First-principles data

orthorhombic HgCd$_{2}$S$_{2}$Se (space group Imm2, no. 44)
functional: MS-PBEl
directionally averaged hole effective mass (harmonic mean): 0.181 mₑ

rhombohedral NaScS$_{2}$ (space group R3m, no. 160)
functional: PBEsol
electron effective mass: 0.82 mₑ

cubic SrPdCd$_{4}$ (space group F$\bar{4}$3m, no. 216)
functional: PBEsol
formation energy: -0.2 eV per atom

tetragonal IrCu (space group I4$_{1}$/amd, no. 141)
functional: r2SCAN
calculated density: 16.36 g cm⁻³
average nearest-neighbor distance: 2.634 Å
lattice parameter a: 3.743 Å
unit cell dimension c: 7.412 Å
mean bond length between the Cu site and its 12 nearest neighbours: 2.638 Å